- Langmuir–Hinshelwood step cyclo[C(CH(CH2)2)CHCC(CH3)(O)CHCH](a) + O(a) → cyclo[C(CH(CH2)2)CCHC(CH3)(O)CCH](a) + OH(a) over Ru(10-15): r2SCAN+rVV10//rev-vdW-DF2 (remark: the same calculation in rev-vdW-DF2 missed its lab check) activation barrier from the separately adsorbed reactants 1.48 eV
- H-transfer step NH3(ad) + hfac(ad) → NH2(ad) + hfacH(ad) on the (111) facet of Cu, Hhfac: hexafluoroacetylacetone (enol), hfac: hexafluoroacetylacetonate: rev-vdW-DF2 (remark: this method missed its lab check; a lower minimum lies just before the saddle) activation barrier from the separately adsorbed reactants 0.82 eV